| formula | space group | method | absorption of a small sphere in water (400 to 700 nm) [μm²/μm³] | absorption of a small sphere in water (700 to 1350 nm) [μm²/μm³] |
|---|---|---|---|---|
| Ca2Ga7Al | P-4m2 | r2SCAN meta-GGA | 8.9 | 4.5 |
| FrGaGe | P-6m2 | r2SCAN meta-GGA | 10 | 6.6 |
| SrAg6Si2 | P4/mmm | r2SCAN meta-GGA | 21 | 6.9 |
| Ba2ScTaSe6 | R-3m | r²SCAN+rVV10 | 14 | 4.6 |
| Nb2PdGa | P4/mmm | r2SCAN meta-GGA | 15 | 3.9 |
| Rh2CuZn6 | C2/m | r2SCAN meta-GGA | 19 | 5.1 |
| Hf4PtGe | P4/mcc | r2SCAN meta-GGA | 16 | 6.0 |
| Ti6In2CO | Fm-3m | r2SCAN meta-GGA | 12 | 5.5 |